{"compound": "TaWN2(110)", "space_group": "Cmc21, #36", "system": "t_film = 12.2 Å", "method": "DFT (PBEsol)", "vacuum work function [eV]": 3.98}
{"compound": "NiCuAl4(10-10)", "space_group": "P-3m1, #164", "system": "t_film = 9.8 Å", "method": "MS0", "vacuum work function [eV]": 4.10}
{"compound": "Cu2BSe3(100)", "space_group": "Cmc21, #36", "system": "t_film = 16.4 Å", "method": "BEEF-vdW", "vacuum work function [eV]": 5.52}
{"compound": "Cu7Zn2(10-10)", "space_group": "P-62m, #189", "system": "t_film = 18.0 Å", "method": "DFT (r2SCAN)", "vacuum work function [eV]": 4.76}
{"compound": "LaRh2NiGa4(10-10)", "space_group": "R-3m, #166", "system": "t_film = 3.6 Å", "method": "DFT (PBEsol)", "vacuum work function [eV]": 3.89}
{"compound": "CaIrIn2(001)", "space_group": "Cmcm, #63", "system": "t_film = 8.0 Å", "method": "hybrid DFT (HSE06)", "vacuum work function [eV]": 3.69}
{"compound": "TaSn2(0001)", "space_group": "P6422, #181", "system": "t_film = 7.4 Å", "method": "r2SCAN+SOC", "vacuum work function [eV]": 4.25}
{"compound": "Au2Cu(001)", "space_group": "I4/mmm, #139", "system": "t_film = 5.5 Å", "method": "DFT (r2SCAN)", "vacuum work function [eV]": 4.94}
{"compound": "Ca3Cu4Si2(010)", "space_group": "C2/m, #12", "system": "t_film = 6.0 Å", "method": "AM05", "vacuum work function [eV]": 3.04}
{"compound": "AuIn8(100)", "space_group": "I4/mmm, #139", "system": "t_film = 9.8 Å", "method": "hybrid DFT (HSE06)", "remark": "doubtful", "vacuum work function [eV]": 3.82}
{"compound": "NbIr(100)", "space_group": "Pmma, #51", "system": "t_film = 13.7 Å", "method": "r2SCAN+SOC", "vacuum work function [eV]": 4.26}
{"compound": "CoCu4", "system": "film with its surfaces parallel to the (0001) planes, ~10 Å thick ({111} of the parent cubic lattice), outermost Cu replaced by Ag", "method": "WC", "vacuum work function [eV]": 4.80}
{"compound": "CeTiGe(100)", "space_group": "P4/nmm, #129", "system": "t_film = 10.0 Å", "method": "DFT (LDA)", "remark": "doubtful", "vacuum work function [eV]": 3.51}
{"compound": "Nb3WMo2(001)", "space_group": "Imma, #74", "system": "t_film = 6.8 Å", "method": "SG4", "vacuum work function [eV]": 4.60}
{"compound": "Pd8GaTe2(010)", "space_group": "P-1, #2", "system": "t_film = 12.0 Å", "method": "hybrid DFT (HSE06)", "vacuum work function [eV]": 4.64}
{"compound": "YPtZnAl2(100)", "space_group": "I4mm, #107", "system": "t_film = 6.1 Å", "method": "DFT (r2SCAN)", "vacuum work function [eV]": 4.07}